Calculated properties

| Formula | Symmetry | Method | Density of states within about 0.2 eV of the Fermi level [states/eV per atom] |
|---|---|---|---|
| Ga₂Ti₂W | P4/mbm, tetragonal | optB86b-vdW | 0.618 |